Compound	Case	Theory	F-P bond distance [angstrom]	Height above the topmost non-hydrogen atom of the adsorbate-free surface [angstrom]
bare Cu(111) surface	F atom (bonded to P; one of 3 alike) of intact adsorbed PF3, adsorbed at a surface density of 1.14 × 10¹⁴ per cm²	r²SCAN+rVV10	1.56	3.0